HISS predicts that the H-decorated V_O near the interface of HfO$_2$/SiO$_2$/Si(001), model 2 (interface 1 (upper Si(001) against SiO$_2$) + 0.8 Å into a-SiO$_2$) (remark: one site in one model; the passivant doesn't stay bonded at the defect; includes a wider rearrangement of the stack; not checked against measurements) has a hydrogen binding energy (positive when bound, relative to the free atom) for a charge-conserving reaction at q = 0 of 0.89 eV. r²SCAN with half a core hole gives an O atom (neighbours Ga at 1.87 Å (which has 4 O), Zn at 1.99 Å (4 O), Zn at 2.05 Å (5 O), Zn at 2.06 Å (4 O)) in a-GaZnO (Ga:Zn = 1:5) (defect-free quenched configuration #5, spectral broadening 1 eV, measured ZnO peak used as the energy calibration standard) (remark: not checked against measurements; a learned potential made the glass) a cross section at the 1st of 3 maxima in the O K-edge NEXAFS spectrum of 1.20 Mb, an O K-edge XANES peak height (absolute cross section, 2nd of 3 peaks) of 0.61 Mb and an O K-edge XAS peak height (absolute cross section, 3rd of 3 peaks) of 0.43 Mb. r²SCAN predicts that Cl substituting for S paired with H at an interstitial site in 2H-molybdenum disulphide (2H polytype, at the measured lattice, charge -1, Cs symmetry, local vibrational mode: the 2nd highest of 4) has a deuterium isotopic shift Δν in the harmonic approximation (D substituted for the defect H) of -345.5 1/cm and a ν(H)/ν(D) (harmonic, H → D at the defect) of 1.404. PBEsol on HSE06 geometries predicts that Mg on Hf's site next to Zr on Hf's site in monoclinic HfO2 (space group P21/c) (charge -1, spin 1/2, about C1 symmetry, nucleus: Zr with 7 O at 1.97 to 2.32 Å, part of the defect, 4.33 Å from the atom with the most spin) (remark: this charge is never the stable one) has a quadrupole interaction constant eQV_zz/h for zirconium-91 of -24.3 MHz and an integrated spin magnetization in the atom's Voronoi volume of 0.000 electrons. harmonic transition-state theory on rev-vdW-DF2 predicts that the reaction Ni(CH2CHCH2)(Cp)* → Ni(Cp)* + CH2CHCH2* on Ni-terminated δ-Ni2Si(100) (axes b < a < c) precovered with 7.6 H per nm² (1.05 nm² surface supercell) (remark: this method missed its lab check on clean surfaces' barriers; the layer rearranges into a higher form than its reference, and a lower one may exist; an adsorbate's ring lies on the surface, and has nearly left its metal; close to its periodic image, so may depend on the cell's size; a lower path may have been missed; only an estimate, as no saddle converged; may be too fast, as any rise to the separated fragments isn't counted) has a 200 °C forward rate constant, log10(k/s⁻¹) of 8.4, a 300 °C forward rate constant, log10(k/s⁻¹) of 9.4 and a 400 °C forward rate constant, log10(k/s⁻¹) of 10.1. r²SCAN gives Al substituting for Si paired with O at an interstitial site in 4H-silicon carbide (space group P6$_3$mc, #186) (4H polytype, charge +1, Cs symmetry, local vibrational mode: the 2nd highest of 4, mostly of atoms other than the defect's O and Al) (remark: may lie within the host's longitudinal optical band) a harmonic wavenumber of 986 1/cm. PBEsol gives the band of the C-C stretch of CH3 bonded to C (the 3rd highest in wavenumber of 3 such; 2 modes per cell) at the reacting site after the step Si-H* + Mo(NtBu)2(NMe2)2 → Si-Mo(NtBu)2(NMe2)* + HNMe2 on H–Si(100)(2×1) with one Si–H bond per dimer atom (1.2 nm² supercell) (remark: not checked against measurements; the product may have lower forms) an IR band intensity per simulation cell (electric field along the surface normal) of 0.4 km/mol. r²SCAN+rVV10 gives Si-doped t-Hf$_{0.25}$Zr$_{0.75}$O$_2$ (P42/nmc, 3.12% Si on cation sites) (stress-free, Zr$_{24}$Hf$_7$SiO$_{64}$ SQS supercell, one configuration) a mean Born charge of silicon of 3.80 e, a mean Born charge of zirconium of 5.41 e, a mean Born charge of hafnium of 5.35 e and a mean Born charge of oxygen of -2.67 e. r²SCAN+rVV10 gives the reaction Ge2H6(g) → GeH3* + GeH3* (dissociative adsorption; GeH3 goes to the Ge atom and GeH3 to the Ga atom) at the two atoms of one dimer (bare Ge and bare Ga) on 2×1-reconstructed Ge(001), otherwise H-terminated (surface cell area 2.56 nm²) (remark: this method missed its lab check on barriers) a surface reaction barrier from the adsorbed reactant, E$_{act}$ of 0.78 eV, an E$_{TS}$ relative to separated reactants of 0.22 eV, a reverse reaction barrier of 1.42 eV and an overall energy barrier (largest rise from any state to a later one) of 0.78 eV. r²SCAN predicts that an In atom (bonded to 6 O; 3.72 Å from the defect) at interstitial H (charge -1; as a hydroxyl; nearest metals Ga at 2.5 Å, Ga at 2.6 Å, In at 2.9 Å, In at 3.1 Å and Ga at 3.3 Å) in a-InGaO (In:Ga = 1:2) (remark: not checked against measurements; a learned potential made the glass; it may ionize in a larger cell; metals trap two of the electrons, and in HSE06 such forms are almost never as stable as charge +1; without the cell's charged background, about 0.2 eV higher per unit of positive charge; with the core hole its sign may differ) has an initial-state indium 1s core-electron binding energy minus its mean value in the film without defects of -0.52 eV and an In 1s binding energy shift without final-state effects, relative to the same atom in the absence of the defect of 0.02 eV. HSE06 ΔSCF on r²SCAN+rVV10 geometries gives a C atom (bonded to 3 H and C; one of 4 alike) of intact adsorbed Si(OEt)4 on amorphous Al2O3 with 7.2 OH per nm² (coverage 0.45 per nm²) (remark: its lab check passed, but had no case like this; one small patch, and a learned potential made the glass; the surface is metastable, as it has a lower form) an E$_B$(C 1s) (adsorbate-free surface E$_{vac}$ = 0, calibrated to one experimental line) of 290.53 eV. PBEsol at r²SCAN's lattice predicts that Hf substituting for Al paired with N substituting for O in rhombohedral LAO (space group R$\bar{3}$c, #167) (charge +2, C1 symmetry, local vibrational mode: the only one found about its light atoms) (remark: its lab check passed, but had no case like this) has a harmonic wavenumber of 906 1/cm. RPBE//rev-vdW-DF2 gives Me-amd/NiAl(100) (Al-terminated) (1.49 nm² cell, Me-amd: N,N'-dimethylacetamidinate) (remark: not checked against measurements) an E$_f$/adsorbate (mean) at 0.7 per nm², gas references CH$_4$, NH$_3$ and H$_2$ of 3.44 eV, an E$_f$/adsorbate (mean) at 1.3 per nm², gas references CH$_4$, NH$_3$ and H$_2$ of 3.55 eV, an E$_f$/adsorbate (mean) at 2.0 per nm², gas references CH$_4$, NH$_3$ and H$_2$ of 3.73 eV, an E$_f$/adsorbate (mean) at 2.7 per nm², gas references CH$_4$, NH$_3$ and H$_2$ of 3.87 eV, an E$_f$/adsorbate (mean) at 3.3 per nm², gas references CH$_4$, NH$_3$ and H$_2$ of 4.35 eV and an E$_f$/adsorbate (mean) at 4.0 per nm², gas references CH$_4$, NH$_3$ and H$_2$ of 5.11 eV. PW6B95-D3(BJ)//ωB97X-D3(BJ) gives the gas-phase MoI$_4$···SiH(CH$_3$)$_3$ adduct formed prior to ligand exchange to MoHI$_3$ and SiI(CH$_3$)$_3$ (triplet state) (remark: not checked against measurements) an enthalpy at 298 K with respect to the infinitely separated reactants of -42.9 kJ/mol. r²SCAN predicts that an O atom (bonded to 2 In and 1 Ga; 3.31 Å from the defect) at an O vacancy holding two H (charge +2; as one H on metal and a hydroxyl; the missing O was bonded to 3 Ga; nearest metals Ga at 1.9 Å, Ga at 2.2 Å, Ga at 2.3 Å, In at 3.5 Å and Ga at 3.7 Å) in a-InGaO (In:Ga = 1:5) (remark: such values missed their lab check; a learned potential made the glass) has a ¹⁷O NMR quadrupolar coupling parameter C_Q of 4.39 MHz and an electric field gradient asymmetry parameter of 0.28. HSE06 predicts that H interstitial near SiO$_2$ on both polar faces of Al$_{0.25}$Ga$_{0.75}$N (1.0 Å into the a-SiO$_2$ layer from interface 1 with the (0001) metal face of Al$_{0.25}$Ga$_{0.75}$N, bonds to 1 O when charged +1, to 1 Ga when charged -1) (remark: one site in one model; this method missed its lab check) has a trap energy E$_T$ − E$_V$ for the +1/-1 transition, with respect to the Al$_{0.25}$Ga$_{0.75}$N valence band of 2.83 eV, a thermodynamic transition level (+1/-1), energy below the conduction band edge of Al$_{0.25}$Ga$_{0.75}$N of 0.89 eV, an E(+1/-1) − E$_V$, with E$_V$ of amorphous SiO$_2$ of 3.83 eV and a (+1/-1) charge transition level below the CBM of amorphous SiO$_2$ of 3.64 eV. HSE06 on r²SCAN geometries gives an O atom (neighbours Zn at 1.93 Å (which has 4 O), Zn at 2.02 Å (4 O), In at 2.18 Å (6 O), In at 2.29 Å (4 O); 3.2 Å from the defect) at an O vacancy holding one H (charge -1; as H on metal; the missing O was bonded to 2 In and 2 Zn; nearest metals Zn at 1.9 Å, In at 2.1 Å, In at 2.3 Å, Zn at 2.7 Å and Zn at 3.2 Å) in amorphous In-Zn oxide (In:Zn = 1:2) (remark: such values missed their lab check; a learned potential made the glass; it may ionize in a larger cell; metals trap two of the electrons, and in HSE06 such forms are almost never as stable as charge +1) a ¹⁷O NMR quadrupolar coupling parameter C_Q of 3.11 MHz and an electric field gradient asymmetry parameter of 0.20. r²SCAN gives an O atom (bonded to 1 Ga and 2 Zn; 2.86 Å from the defect) at an O vacancy holding one H (charge +1; as H on metal; the missing O was bonded to 1 Ga and 3 Zn; nearest metals Zn at 1.8 Å, Zn at 1.9 Å, Zn at 2.8 Å, Ga at 3.0 Å and Zn at 3.2 Å) in a-GaZnO (Ga:Zn = 1:2) (remark: such values missed their lab check; a learned potential made the glass; includes a lasting rearrangement of the glass) a ¹⁷O NMR quadrupolar coupling parameter C_Q of 5.20 MHz and an electric field gradient asymmetry parameter of 0.19. HSE06 on r²SCAN+rVV10 geometries gives rock salt AlN with Be on 25% of the cation sites and Sn on 25% of the cation sites (stress-free, one quasi-random Al24Be12Sn12N48 cell) (remark: not checked against measurements) a valence-band-edge shift from the wurtzite phase, referenced to the anions of -0.07 eV and a lowest unoccupied level relative to that of the wurtzite phase, aligned at the anions of 0.64 eV. r²SCAN predicts that a Ga atom (bonded to 4 O at 1.81 to 1.86 Å) in amorphous In-Ga-Zn oxide (In:Ga:Zn = 3:2:1) (defect-free, quenched sample 6) (remark: such values missed their lab check; a learned potential made the glass) has a ⁷¹Ga NMR quadrupolar coupling parameter C_Q of 14.0 MHz and an electric field gradient asymmetry parameter of 0.82. r²SCAN gives Hf substituting for Y paired with H at an interstitial site in cubic yttria (C1 geometry, q = 0) an average distance between the defect H atom and 4 neighboring Y atoms of 2.315 angstrom and a total spin magnetic moment of 0 Bohr magnetons. r²SCAN predicts that Ca substituting for Ga paired with Zr substituting for Ga in β-gallium(III) oxide (charge 0, on the Ga site with 6 O at 1.94 to 2.07 Å, atom: Zr with 6 O at 1.96 to 2.19 Å, part of the defect) has a ground-state Bader charge of Zr of 2.65 e. r²SCAN predicts that an O atom (bonded to 2 In and 2 Zn; 2.80 Å from the defect) at an O vacancy (charge +2; the missing O was bonded to 2 In and 2 Zn; nearest metals In at 2.1 Å, Zn at 2.4 Å, In at 2.6 Å, Zn at 2.8 Å and Zn at 2.8 Å) in a-In–Ga–Zn–O with cation ratio In:Ga:Zn = 5:1:3 (remark: such values missed their lab check; a learned potential made the glass; includes a lasting rearrangement of the glass) has a ¹⁷O NMR quadrupolar coupling parameter C_Q of 2.19 MHz and an electric field gradient asymmetry parameter of 0.79. PBEsol ΔSCF on r²SCAN+rVV10 geometries gives a C atom (in C3H9Si; bonded to 3 H and Si; one of 3 alike) of the adsorbed product of the step SiMe3(NMe2) → SiMe3* + NMe2* on Mo(110) slab with a p(2×1) array of O adatoms in threefold-coordinated hollows (½ monolayer) (θ = 0.89 nm⁻²) (remark: not checked against measurements; the product may have lower forms; the hole is probably overscreened in this small cell) a core-level C 1s binding-energy shift (relative to C bonded to 3 H and Si in gaseous SiMe3(NMe2), after adding the adsorbate-free surface's work function) of -0.22 eV. r²SCAN ΔSCF on r²SCAN+rVV10 geometries predicts that a Sb atom (in C8H23OSb2Si2; bonded to O and Sb, and to O of the surface) of the adsorbed product of the step O-Sb(OEt)2* + Sb(SiMe3)3 → O-Sb(OEt)(Sb(SiMe3)2)* + SiMe3(OEt) (earlier: Sb(OEt)3 binds at O-H and loses OEt as EtOH) on α-cristobalite SiO$_2$(101) with 4.9 Q³ silanols/nm² (θ = 0.61 nm⁻²) (remark: its lab check passed, but had no case like this; its calibration, in a metal, may not carry over; the product may have lower forms; less sure, as electrons probably drifted into a level that the hole pulls down) has an E$_B$(Sb 3d5/2) (adsorbate-free surface E$_{vac}$ = 0, calibrated to one experimental line) of 535.48 eV. harmonic transition-state theory on r²SCAN+rVV10//rev-vdW-DF2 gives the reaction PtF4* → PtF3* + F* on Si-terminated PtSi(011) (axes b < a < c) precovered with 12.7 Pt per nm² (1.58 nm² cell) (remark: the same calculation in rev-vdW-DF2 missed its lab check on clean surfaces' barriers; the surface itself rearranges; the layer rearranges into a lower form than its reference; an adsorbed state may be short-lived; the layer has a lower arrangement that the search missed; counts from the reactant's rearranged layer; the top may be too high, as its layer is in a higher form than the reactant's; the layer is metastable) a 200 °C forward rate constant, log10(k/s⁻¹) of 10.7, a 300 °C forward rate constant, log10(k/s⁻¹) of 11.1 and a 400 °C forward rate constant, log10(k/s⁻¹) of 11.4. PBEsol gives the Σ3 (111)[1-10] symmetric tilt grain boundary in CsCl-type RhAl (pulled along its normal at 0 K with the lateral lattice held, 28-site bicrystal 4.2 Å across at its narrowest with boundaries 12 Å apart) (remark: not checked against measurements) a Δσ$_{ideal}$/σ$_{ideal}$,bulk with the bulk reference loaded the same way in its primitive cell of -30.1 %. r²SCAN predicts that an unsupported (001) film with a thickness of 1.11 nm, made of nickel monosilicide (space group Pnma, #62) (16-atomic-layer slab, Si-terminated on both sides, unrelaxed spacing of 0.59 Å to the subsurface Ni layer, ordered N adlayer of 5.9 atoms/nm² on the top surface) has a density of states at the Fermi energy per conductor atom of 0.440 states/(eV atom). r²SCAN predicts that He trapped at a vacancy of Ir in IrAl (space group Pm-3m) (He next to 8 Al and 6 Ir) (remark: the real crystal is probably full of vacancies, unlike this ideal one; rough, from a coarse k-mesh) has a relaxation volume of -3.3 Å3. r²SCAN+rVV10 predicts that the reaction O-InEt2* + H2O → O-InEt(OH)* + C2H6 (co-reactant's ligand exchange; following O-H* + InEt3 → O-InEt2* + C2H6; the grafted In is bonded to two O of the surface) on amorphous InGaZnO4 with 6.9 OH per nm² (1.16 nm² cell) (remark: not checked against measurements; one patch of a glass that a learned potential made) has a reactant adsorption energy (negative if bound) of -0.94 eV and an E$_{rxn}$ at the preferred site among those considered (non-interacting reactants to non-interacting products) of -1.19 eV. DD-PBE0 on r²SCAN geometries gives antimony interstitial in amorphous La$_2$O$_3$ (q = -1, midgap Fermi level, mean over the most stable site in each supercell) (remark: not checked against measurements; a learned potential made the glass; the glass settled further in some cells; this method may prefer other sites) a solution energy referenced to the isolated Sb atom of -1.19 eV. r²SCAN-D4//ωB97X-D3(BJ) gives the gas-phase dissociative ionization e⁻ + GaCl2(NiPr2) → GaCl2⁺ + NiPr2 + 2 e⁻ (remark: not checked against measurements) a thermochemical onset at 0 K of 11.15 eV.